Computed values

| Crystal | Theory | Shortest bond from adsorbate Al to surface Ru [Å] | Shortest bond from adsorbate Al to surface Al [Å] | Shortest bond from adsorbate Cl to surface Ru [Å] | Al-C bond length within the adsorbate [Å] | C-H bond length within the adsorbate [Å] | Al-Cl bond length within the adsorbate [Å] |
|---|---|---|---|---|---|---|---|
| Al(CH3)Cl2(ads) on RuAl(110) with Al/Ru termination | rev-vdW-DF2 | 2.70 | 2.74 | 2.56 | 1.96 | 1.10 | 2.24 |